Calculations on ISbSnTe2 (P321, trigonal) with r2SCAN+rVV10 yield a density of 5.73 g/cm³, an energy above competing phases of 23 meV/atom and a cohesive energy of 2.80 eV/atom.

With r2SCAN+U+rVV10, we obtain for Mn2ZrF8·6H2O (C2/c) a density of 2.93 g/cm³ and an energy above competing phases of -7 meV/atom.

With r2SCAN, we obtain for K8Tl3Ta2O6F9 (I4mm) a density of 5.09 g/cm³ and a cohesive energy of 4.60 eV/atom.

Calculations on lithium terbium yttrium telluride (Li2TbYTe4) (Cm, monoclinic) with r2SCAN+rVV10 yield a density of 5.61 g/cm³ and an energy above competing phases of 27 meV/atom.

Calculations on NaGd2O2 (I4/mmm) with r2SCAN+rVV10 yield a density of 4.85 g/cm³, an energy above competing phases of 114 meV/atom, a cohesive energy of 5.48 eV/atom and a states at Fermi level of 0.25 per eV per atom.

With r2SCAN, we obtain for samarium ruthenium germanide (SmRuGe) (I4/mmm, tetragonal) a density of 8.67 g/cm³, an energy above competing phases of 25 meV/atom and a states at Fermi level of 0.69 per eV per atom.

With r2SCAN, we obtain for Sc4PtSb4 (P-43m) a density of 6.41 g/cm³, an energy above competing phases of 105 meV/atom, a cohesive energy of 4.63 eV/atom and a states at Fermi level of 0.16 per eV per atom.

With r2SCAN, we obtain for cobalt germanide (Co8Ge) (Pmmn, orthorhombic) a density of 8.99 g/cm³, an energy above competing phases of 53 meV/atom, a cohesive energy of 4.60 eV/atom and a states at Fermi level of 0.72 per eV per atom.

With r2SCAN, we obtain for the Mg-Cu compound MgCu3 (Pm-3m, cubic) a density of 6.90 g/cm³, an energy above competing phases of 71 meV/atom, a cohesive energy of 3.37 eV/atom and a states at Fermi level of 0.30 per eV per atom.

Calculations on epsilon-FeSi-type NiSi with r2SCAN yield a density of 6.48 g/cm³, an energy above competing phases of 108 meV/atom, a cohesive energy of 5.03 eV/atom and a states at Fermi level of 0.30 per eV per atom. Experimentally, NiSi (B31 (MnP type), Pnma) has a density of 5.86 g/cm³.

With r2SCAN, we obtain for B3Ba2In2N3 (P321, trigonal) a density of 4.77 g/cm³, an energy above competing phases of 190 meV/atom, a cohesive energy of 5.05 eV/atom and a states at Fermi level of 0.38 per eV per atom.

Calculations on Cu3Ta4O12 (C2/m) with r2SCAN yield a density of 6.68 g/cm³, an energy above competing phases of 85 meV/atom and a cohesive energy of 6.44 eV/atom.

Calculations on BaSe3S4 (P3) with r2SCAN+rVV10 yield a density of 3.75 g/cm³, an energy above competing phases of 85 meV/atom and a cohesive energy of 3.41 eV/atom.

Calculations on the Y-Rh compound Y4Rh3 (I-43d, cubic) with r2SCAN yield a density of 7.01 g/cm³, a cohesive energy of 5.43 eV/atom and a states at Fermi level of 0.591 per eV per atom.

Calculations on B5CK (P31, trigonal) with r2SCAN yield a density of 2.50 g/cm³ and a cohesive energy of 5.81 eV/atom.

With r2SCAN+D4, we obtain for tungsten sulfide (WS) (R-3m, rhombohedral) a density of 10.24 g/cm³, an energy above competing phases of 323 meV/atom and a states at Fermi level of 0.39 per eV per atom.

Calculations on molybdenum indium phosphide (MoIn26P27) (F-43m, cubic) with r2SCAN+rVV10 yield a density of 4.76 g/cm³, an energy above competing phases of 53 meV/atom and a cohesive energy of 3.47 eV/atom.

With r2SCAN, we obtain for Na2Pd6Si (Fm-3m) a density of 7.87 g/cm³, a cohesive energy of 3.82 eV/atom and a states at Fermi level of 0.309 per eV per atom.

Calculations on As2Ge3Sb (C2/m, monoclinic) with r2SCAN+rVV10 yield a density of 5.39 g/cm³, an energy above competing phases of 37 meV/atom and a cohesive energy of 3.52 eV/atom.

Calculations on Ba3PtS4Se2Zr (Cc, monoclinic) with r2SCAN yield a density of 5.32 g/cm³, an energy above competing phases of 64 meV/atom and a cohesive energy of 5.01 eV/atom.

Calculations on Cs2CuGaLi2S4 (Ibam, orthorhombic) with r2SCAN yield a density of 3.86 g/cm³, an energy above competing phases of 17 meV/atom and a cohesive energy of 3.54 eV/atom.

With r2SCAN, we obtain for GaAlSb2 (R3m) a density of 4.84 g/cm³, an energy above competing phases of 2 meV/atom and a cohesive energy of 3.13 eV/atom.

Calculations on GeO4Sn (P21/c, monoclinic) with r2SCAN yield a density of 6.63 g/cm³, an energy above competing phases of 34 meV/atom and a cohesive energy of 4.85 eV/atom.

With r2SCAN, we obtain for scandium zirconium carbide (ScZr5C6) (C2/m, monoclinic) a density of 6.09 g/cm³, an energy above competing phases of 28 meV/atom, a cohesive energy of 7.42 eV/atom and a states at Fermi level of 0.24 per eV per atom.